Calculated properties

r²SCAN+D3(BJ) run on Bi₂O₂BrI in P4mm, no. 99, two-dimensional (2D) nanosheet, 2 layers finished: calculated direct gap Eg,dir = 2.351 eV
LAK run on RbCaCl₃ in P4/mbm, no. 127 finished: calculated direct gap Eg,dir = 5.957 eV
HISS+SOC run on double perovskite MgLa₂ZrO₆ finished: calculated direct gap Eg,dir = 6.814 eV
HSE12 run on Sb₆S₂Te₇ in C2/m, no. 12 finished: calculated direct gap Eg,dir = 0.658 eV, mh* (harmonic average over directions) = 0.549 m_e